Within DFT (PBEsol), B at the Cu/α-Al₂O₃ coincidence phase boundary, (111) plane of Cu against the Al-terminated (0001) plane of α-Al₂O₃ (one solute atom per 0.72 nm², matched at 13:4 surface cells, rotated by 13.9°, Al2O3 strained by -4.2% and -4.2%) (remark: not checked against measurements; an idealized interface, with no sites tried inside the Al2O3; the cell's two interfaces act on each other across the thin layer; a lower, rearranged form isn't counted) is found to have a segregation energy from an interstitial site in bulk Cu (negative if bound) (most stable site) of -2.82 eV.